Simulation summary

When the La-Hf-Ir-Zn compound LaHfIr2Zn (I-4m2) is calculated with r²SCAN (remark: metallic, and in good metals electrons carry most of the heat), the bulk-to-shear modulus ratio is 5.74, the P-wave velocity VP is 3.64 km s⁻¹, the vt is 1.37 km s⁻¹, the Debye sound velocity vD is 1.55 km s⁻¹, the θ_Debye is 169 K and the lower limit of lattice thermal conductivity is 0.48 W/m-K.
We ran r²SCAN on the yttrium gold silicide Y4Au3Si (Pmm2) (remark: metallic, and in good metals electrons carry most of the heat) and found that its bulk-to-shear modulus ratio is 3.10, its P-wave velocity VP is 3.84 km s⁻¹, its vt is 1.83 km s⁻¹, its Debye sound velocity vD is 2.05 km s⁻¹, its θ_Debye is 213 K and its lower limit of lattice thermal conductivity is 0.51 W/m-K.